Calculated properties

crystal	theory	remark	binding energy of the free neutral atom to the sheet (positive if bound) [eV]
Fe adatom on a freestanding 2H-WSe₂ monolayer	rev-vdW-DF2	not checked against measurements	1.55
an adatom of Sn on free-standing monolayer 2H-MoTe2	rev-vdW-DF2	not checked against measurements	1.18
O_ad on free-standing puckered single-layer GeSe	rev-vdW-DF2	the same atoms are lower as another defect; not checked against measurements	4.03
Pd adatom on a freestanding 2H-MoS₂ monolayer	HSE06 hybrid DFT	not checked against measurements	1.62
an adatom of Pd on free-standing monolayer InSe	rev-vdW-DF2	not checked against measurements	2.85
gold adatom on a single layer of GaTe in vacuum, with no substrate	r²SCAN+rVV10	the same atoms are lower as another defect; not checked against measurements	1.54
Au adatom defect on a suspended 1T-HfS₂ monolayer	rev-vdW-DF2	depends on the cell's size; not checked against measurements	1.27
an adatom of O on free-standing monolayer h-BN	r²SCAN+rVV10	not checked against measurements	1.58
intralayer Se interstitial in free-standing monolayer Janus 2H-MoSSe	HSE06 hybrid DFT	the same atoms are lower as another defect; not checked against measurements	-4.05
interstitial N inside the layer in free-standing monolayer 2H-MoSe2	HSE06 hybrid DFT	the same atoms are lower as another defect; not checked against measurements	1.53
Ge adatom on a freestanding 2H-WS₂ monolayer	r²SCAN+rVV10	not checked against measurements	1.17
S adatom defect on a suspended 1T-SnS₂ monolayer	rev-vdW-DF2	not checked against measurements	2.41
free-standing 1T-PtSe₂ monolayer with an C interstitial inside the layer	r²SCAN+rVV10	the same atoms are lower as another defect; not checked against measurements	3.80
an adatom of O on free-standing monolayer phosphorene	rev-vdW-DF2	not checked against measurements	5.26
Ti adatom (on S face) on free-standing Janus 2H-WSSe monolayer	r²SCAN+rVV10	not checked against measurements	2.73
oxygen adatom on a single layer of BiOCl in vacuum, with no substrate	HSE06 hybrid DFT	the same atoms are lower as another defect; not checked against measurements	0.24